Simulation summary

Neutral F_i in HgCd2S2Se [P3m1] (24-site supercell) was studied in HSE (remark: doubtful), where its total spin magnetic moment of the cell equals 0.001 μ_B and its largest local magnetic moment (spin contribution) equals 0.000 μ_B. Within PET-MAD-S 1.6 (machine-learned potential), Sc3In2AlN6 [C2/m] is found to have an atomic volume of 11.2 Å³ per atom. Within GGA-PBEsol, Cd4TeSe2S [P-42m] is found to have a m_h* (harmonic average over directions) of 0.154 mₑ, a G_VRH of 15.50 GPa, an E_Hill of 42.28 GPa, a maximum phonon frequency at Γ (simulation cell) of 250.1 cm⁻¹, a formation energy referenced to the P-43m phases of Cd4Se3S and Cd4Te3S of 7.843 meV per atom and a VRH Poisson's ratio of 0.364. Within GGA-PBEsol, L11 CuNi is found to have an atomic volume of 10.8 Å³ per atom.